DFT results

Within HSE06, KNa2H3 (C2/m) is found to have a theoretical bandgap energy of 4.42 eV.
Within r2SCAN, NaPSn (R3m) is found to have a heat of formation of -0.38 eV/atom.
Within PBEsol, LaN2Zr (P63/mmc) is found to have an electron-phonon resistivity at 300 K along the direction of highest conductivity of 15.29 μΩ·cm, a ratio of the largest to the smallest principal resistivity of 1.57, a ρ_ph(77 K) from Ziman's resistivity formula of 1.60 μΩ·cm, a phonon-limited (1/ρ)(dρ/dT) at T = 300 K of 0.45 % per K, an electron momentum relaxation time at 300 K (Drude model) of 11.6 fs and a plasma frequency (PBEsol) of 4.58 eV.
Within HSE06, CsCu2RbSe2 (P21/m) is found to have a theoretical E_g^dir of 2.52 eV.
La2N (R-3m) was studied in r2SCAN, where its theoretical density equals 6.07 g cm⁻³, its signed distance to the hull of all other phases (positive above) equals 25 meV atom⁻¹, its energy of cohesion equals 5.23 eV/atom and its N(E_F) equals 0.48 per eV per atom.
O6Sb2Te (P21) was studied in HSE06, where its theoretical bandgap energy equals 4.20 eV.
LiGe2N3 (Cmc21) was studied in r2SCAN, where its magnetization M equals 0.00 Bohr magnetons per atom.
CaCsF6Lu (F-43m) was studied in r²SCAN+rVV10, where its static dielectric constant ε_0 equals 6.2.
HgNZr2 (P63/mmc) was studied in r2SCAN, where its cell volume per atom equals 17.3 Å^3/atom.
Within r²SCAN+rVV10, S6Ti2Zr (C2/m) is found to have a static dielectric constant ε_0 of 70.8.
CsGeI3 (P63/mmc) (temperature: 300) was studied in PET-OMAD, anharmonic (SCPH) (on a structure that the potential relaxed and DFT didn't), where its minimum static SCPH frequency in the supercell at 300 K with a machine-learning interatomic potential equals 4 cm^-1, its static ω of the softest cell-doubling phonon (T = 300 K, SCPH, ML potential) equals 4 cm^-1, its σ^A(300 K) from SCPH using an ML potential equals 0.43 and its vibrational contribution to the free energy at 300 K by SCPH with a machine-learned force field (MLFF) equals -105.7 meV atom⁻¹.
LiNd3S3Se4Si (P63) was studied in r²SCAN+rVV10, where its cell volume per atom equals 23.1 Å^3/atom.
Within HSE06, Ba2Ca7B18S36 (P-3) is found to have a heat of formation of -0.99 eV/atom.
Au3H9KNa2 (I4/mmm) was studied in HSE06, where its theoretical bandgap energy equals 1.16 eV.
Within PBEsol, HoCuAl2 (Cmcm) is found to have a heat of formation of -0.46 eV/atom.
Within r2SCAN, BLiTe2 (I-42d) is found to have a heat of formation of -0.27 eV/atom.